Simulation summary

A Zn atom (bonded to 4 O at 1.95 to 2.01 Å) in a-InGaZnO4 at a low density of 5.53 g/cm³ (defect-free quenched configuration #6) was studied in r2SCAN with semicore states (remark: such values missed their lab check; a learned potential made the glass), where its electric quadrupole interaction constant C_Q(⁶⁷Zn) equals 15.8 MHz.

A Zn atom (bonded to 4 O; 3.61 Å from the defect) at an O vacancy holding one H (charge -1; as H on metal; the missing O was bonded to 1 In and 3 Zn; nearest metals Zn at 1.6 Å, Zn at 1.8 Å, In at 2.0 Å, Zn at 2.1 Å and Zn at 3.5 Å) in a-InGaZnO (In:Ga:Zn = 1:1:4) was studied in LAK on r2SCAN geometries (remark: such values missed their lab check; a learned potential made the glass; it may ionize in a larger cell; metals trap two of the electrons, and in HSE06 such forms are almost never as stable as charge +1), where its electric quadrupole interaction constant C_Q(⁶⁷Zn) equals -32.4 MHz.

A Zn atom (bonded to 4 O; 3.90 Å from the defect) at an O vacancy holding one H (charge -1; as H on metal; the missing O was bonded to 2 In, 1 Ga and 1 Zn; nearest metals In at 2.1 Å, Zn at 2.1 Å, Ga at 2.1 Å, In at 2.2 Å and Zn at 3.3 Å) in amorphous In-Ga-Zn oxide (In:Ga:Zn = 2:1:3) was studied in HSE06 on r2SCAN geometries (remark: such values missed their lab check; a learned potential made the glass; metals trap two of the electrons, and in HSE06 such forms are almost never as stable as charge +1; includes a lasting rearrangement of the glass), where its electric quadrupole interaction constant C_Q(⁶⁷Zn) equals 27.6 MHz.

A Zn atom (bonded to 4 O at 1.95 to 2.12 Å) in a-InGaZnO (In:Ga:Zn = 3:2:1) (defect-free quenched configuration #1) was studied in LAK on r2SCAN geometries (remark: such values missed their lab check; a learned potential made the glass), where its electric quadrupole interaction constant C_Q(⁶⁷Zn) equals 19.9 MHz.